Calculated properties

We ran r2SCAN+rVV10 on a ZnEt2 adsorbate on clean IrO2(110) (molecularly adsorbed at 0.83 per nm²) (remark: this method missed its lab check; the thin slab distorts; at best metastable, as a reacted form is lower in r2SCAN+rVV10) and found that its adsorption energy (negative if bound) is -2.40 eV.
When the gas-phase protolysis WClF5 + HCl → WCl2F4 + HF is calculated with transition-state theory with Eckart tunneling on CCSD(T)//ωB97X-D3(BJ) (remark: the same calculation in ωB97M-V missed its lab check on rates; its basis overbinds saddles with such heavy atoms, so the barrier is probably too low), the log10 of the rate constant in cm³ molecule⁻¹ s⁻¹ (100 °C, high-pressure limit) is -28.4, the log10 of the rate constant in cm³ molecule⁻¹ s⁻¹ (200 °C, high-pressure limit) is -25.2, the log10 of the rate constant in cm³ molecule⁻¹ s⁻¹ (300 °C, high-pressure limit) is -23.0 and the log10 of the rate constant in cm³ molecule⁻¹ s⁻¹ (400 °C, high-pressure limit) is -21.5.
We ran r2SCAN+rVV10 on polar Pca2₁ HfO2 containing Sr on 6.25% of cation sites together with compensating O-site vacancies on 3.12% of O sites (+2% biaxially strained (001) film, disorder represented by a single Hf30Sr2O62 SQS, concerted polarization flip via Pbcm as the oxygens pass between cations from one side of their plane to the other) and found that its volume per cation site (at the transition state) is 33.72 Å³ and its calculated band gap (at the transition state) is 3.83 eV.
We ran HISS + one-dimensional multiphonon theory with HSE06 coupling on the (H_i–V_C) defect complex in diamond (C) (N↑ − N↓ equivalent to 2 μB at q = -1 and 1 μB at q = -2) (remark: from an extrapolated curve; other routes probably dominate; such values missed their lab check badly, and real capture can be far faster) and found that its direct multiphonon capture cross-section at 300 K (electron capture at charge -1) is 2e-24 cm².
We ran G0W0@ωB97X-D3(BJ)//ωB97X-D3(BJ) on gaseous GaMe2(NMe3) (name: dimethyl(trimethylamine)gallium) (remark: not checked against measurements) and found that its binding energy of occupied level 13 (counted from the highest, with levels of like energy grouped) is 20.6 eV, its binding energy of occupied level 14 (counted from the highest, with levels of like energy grouped) is 20.9 eV, its binding energy of occupied level 15 (counted from the highest, with levels of like energy grouped) is 21.2 eV, its binding energy of occupied level 16 (counted from the highest, with levels of like energy grouped) is 23.8 eV, its binding energy of occupied level 17 (counted from the highest, with levels of like energy grouped) is 24.0 eV and its binding energy of occupied level 18 (counted from the highest, with levels of like energy grouped) is 24.1 eV.
We ran HSE06 on an added P atom (bonded to 1 O at 1.64 Å and 2 Si at 2.29 Å; 1.1 Å into the Si from the interface) at a Si dangling bond (backed by two Si and one O) with P in place of the Si (charge 0; 1.1 Å into the Si from the interface) in a stack of SiO2 on (001)-oriented Si (remark: one small model of the interface) and found that its intrinsic-atomic-orbital (IAO) charge of P (ground state) is 0.36 e.
We ran RPBE on r2SCAN+rVV10 geometries on a ferroelectric o-phase (Pca21) Hf0.5Zr0.5O2 (001) layer between two grounded W (110) contacts (8 cation planes, ordered alloy film, bcc W strained in-plane to the film, monodomain with abrupt interfaces, P from cubic fluorite, top electrode's first atomic layer swapped entirely for Ta, up-polarized (toward the top interface)) (remark: not checked against measurements) and found that its out-of-plane electric field in the film (negative if it opposes the polarization) is -0.4 MV/cm.
We ran harmonic transition-state theory on RPBE//rev-vdW-DF2 on the reaction SiH2I2* → SiHI2* + H* on Si-terminated MnP-type RhSi(011) (axes b < a < c) precovered with 8.8 Cl per nm² (1.58 nm² cell) (remark: no saddle, and the path may rise further; the reactant is unbound in this method, so this means little) and found that its log10 of the forward rate constant in s⁻¹ (200 °C) is 8.3, its log10 of the forward rate constant in s⁻¹ (300 °C) is 9.2 and its log10 of the forward rate constant in s⁻¹ (400 °C) is 9.8.
We ran HSE06 on a C vacancy with added 3 H near the interface of SiO2 on the polar faces of 4H-SiC (distance from interface 1 3.8 Å, within 4H-SiC, (0001) Si-face in contact with SiO2) (remark: one site in one model; not checked against measurements) and found that its binding energy (positive if bound) relative to 3 free H atoms (Fermi level at the CBM of 4H-SiC) is 6.76 eV.
When the recoil ejection of HfF from the surface of bare a-HfO2 modified by 2:1 F-for-O replacement (0.8/nm²) (HfF (bridging ligands included) given a 20.49 eV kick normal to and out of the surface, 5 Hf-O and 1 F-Hf bonds to the surface, Hf lying 1.08 Å below the top atom, 1.19 nm² lateral cell, 0 K, one MD run) is calculated with r2SCAN molecular dynamics (remark: a learned potential made the glass), the gain in potential energy (at 108.02 fs) is 11.06 eV, the gain in potential energy (at 136.25 fs) is 13.33 eV, the gain in potential energy (at 163.72 fs) is 13.56 eV, the gain in potential energy (at 194.13 fs) is 15.14 eV and the gain in potential energy (at 233.54 fs) is 14.74 eV.
When the gas-phase dissociative ionization e⁻ + Sc(OH)(OEt)2 → Sc(OH)(OEt)⁺ + OEt + 2 e⁻ is calculated with ωB97M-V//ωB97X-D3(BJ) (remark: not checked against measurements; a structure keeps a stray imaginary mode), the thermochemical threshold energy at 0 K is 10.58 eV.
When rutile TiO2 with 1 Be for Ti and 1 W for Ti in 16 formula units (lowest arrangement found, stress-free, space group P1, the ideal rutile cell's axes a ≤ b, single domain at 0 K and fixed strain) is calculated with PBEsol (remark: the same calculation in r2SCAN+rVV10 missed its lab check; the rutile cell is partly reconstructed; the rutile cell can't hold a distortion that may lower it; the cell is polar, so this may be a frozen ferroelectric's response; undoped rutile TiO2 comes out much too soft), the lowest principal static permittivity is 109, the middle principal static permittivity is 138 and the highest principal static permittivity is 250.
We ran HSE06 on C on O's site in alpha-Al2O3 in R-3c (net spin 0 μB at charge +6 and 1 μB at charge +5, in a metastable form at charge +5) (remark: it has rearranged away from the named sites; one charge is never the lowest (negative U); the same atoms are lower as another defect; an unsure charge correction) and found that its mass-weighted displacement ΔQ between the charge states (+6/+5) is 2.80 amu^½ Å and its largest displacement of an atom between the charge states (+6/+5) is 0.37 Å.
When the reaction Mo((CH3)3CN)2(N(CH3)2)2* → Mo(CH3C(CH2)(CH3)N)((CH3)3CN)(N(CH3)2)2* + H* on Mo(321) precovered with 16.2 B per nm² (1.67 nm² cell) is calculated with RPBE//rev-vdW-DF2 (remark: an adsorbed state may be short-lived; the barrier may be far too high, as the path may not begin at the reactant's lowest pose), the activation barrier from the adsorbed reactant is 1.22 eV.
When N_i in GaAs (charge +1, Cs symmetry, local vibrational mode: the 3rd highest of 3) is calculated with r²SCAN (remark: the structure may be metastable in r2SCAN; may lie within the host's longitudinal optical band), the harmonic wavenumber is 300 cm-1, the harmonic wavenumber (64-site cell, one k-point) is 300 cm-1 and the harmonic wavenumber (¹⁵N in place of ¹⁴N at the defect's N) is 298 cm-1.
We ran HSE06 on a Si vacancy near the interface of Al2O3 on Si(001) (1.8 Å into the Si from interface 2, the lower (001) face of Si against Al2O3, at a site bonded to 4 Si, Fermi level at the VBM of Si, against Si) (remark: one site in one model; includes a wider rearrangement of the stack; not converged with the cell's size; not checked against measurements) and found that its formation energy (charge +2) is 2.10 eV.